We ran DFT-PBEsol on Li incorporated on the Ni sublattice (site 3 of 3) in tetragonal FeNi6 (space group I4/mmm, No. 139) (8.33% Li) and found that its density of states N(E) averaged over approximately EF ± 0.4 eV is 1.261 states/eV per atom, its spin polarisation in the vicinity of the Fermi level is -49.20 %, its total spin magnetic moment of the cell is 11.55 μ_B and its highest spin magnetic moment among all atomic sites is 2.603 μ_B. We ran DFT-PBEsol on Cu incorporated on the Ge sublattice in tetragonal Ba2Ga3Al4Ge (space group P-4m2, No. 115) (1 in 4) and found that its density of states N(E) averaged over approximately EF ± 0.4 eV is 0.279 states/eV per atom. We ran DFT-PBEsol on Tl incorporated on the In sublattice in monoclinic Ba3Pd7In2 (space group C2/m, No. 12) (1 in 6) and found that its density of states N(E) averaged over approximately EF ± 0.4 eV is 0.436 states/eV per atom. When a neutral Ir-on-W antisite in WIr7 (space group Fm-3m) (32-atom cell) is calculated with OFR2, the density of states N(E) averaged over approximately EF ± 0.4 eV is 0.831 states/eV per atom. When Sc incorporated on the Mo sublattice (site 2 of 2) in orthorhombic WTiMo2S8 (space group Pmm2, No. 25) (1 in 4) is calculated with MS0, the density of states N(E) averaged over approximately EF ± 0.4 eV is 0.232 states/eV per atom. We ran DFT-r2SCAN on orthorhombic Pt5AgZn6 (space group Cmmm, No. 65) and found that its density of states N(E) averaged over approximately EF ± 0.4 eV is 0.213 states/eV per atom. When a neutral vanadium vacancy defect (next to 4 Ru and 4 V) in cubic TaV2Ru (space group F-43m, No. 216) (32-atom cell) is calculated with DFT-r2SCAN, the density of states N(E) averaged over approximately EF ± 0.4 eV is 0.899 states/eV per atom. We ran DFT-r2SCAN on orthorhombic RhPd2Cu5 (space group Fmmm, No. 69) and found that its density of states N(E) averaged over approximately EF ± 0.4 eV is 0.865 states/eV per atom.